crystal & case & method & remark & shortest bond from adsorbate Cl to surface Al [Å] & shortest bond from adsorbate Ti to surface O [Å] & largest-magnitude change in Ti-Cl bond length on adsorption (signed) [Å] \\
\hline
adsorbed TiCl4 on bare amorphous Al2O3 & non-dissociative adsorption, θ = 0.90 nm⁻² & r2SCAN+rVV10 & one small patch, and a learned potential made the glass; at best metastable, as a reacted form is lower in r2SCAN+rVV10 & 2.22 & 1.98 & 0.345 \\